Calculated properties

[GAM] intermetallic Ti3NiAgAl (I4/mmm, no. 139) (remark: doubtful: it includes the strain energy of another functional's geometry): energy of mixing from Ti3Ni2Al and Ti3Ag2Al in the P4/mmm structure = 77.62 meV/atom
[HSE] Ti6NiAg3Al2 (I4mm) (remark: doubtful: it includes the strain energy of another functional's geometry): energy of mixing from Ti3Ni2Al and Ti3Ag2Al in the P4/mmm structure = 99.82 meV/atom